## cubic carbon (C) (Fd-3m, cubic), (Mg_C–S_C) defect complex, charge -1, spin 1/2, about Cs symmetry, nucleus: C with 4 C at 1.47 to 1.57 Å, 2.89 Å from the atom with the most spin, mean of 2 alike
DD-PBE0 on HSE06 geometries results
remark: this charge is never the stable one; probably depends on the cell's size
isotropic HFCC for ¹³C: 31.9 MHz
anisotropic ¹³C HFC A_aniso (A∥ = A_iso + 2A_aniso): 0.53 MHz
Voronoi spin population of the atom: 0.007 electrons

## 3C-SiC (F-43m), Mn on Si's site, 3C polytype, charge -2, spin 5/2, about Td symmetry, nucleus: C with 4 Si at 1.87 to 1.90 Å, 4.78 Å from the atom with the most spin, mean of 12 alike
PBEsol on HSE06 geometries results
isotropic HFCC for ¹³C: 4.30 MHz
anisotropic ¹³C HFC A_aniso (A∥ = A_iso + 2A_aniso): 0.25 MHz
Voronoi spin population of the atom: 0.010 electrons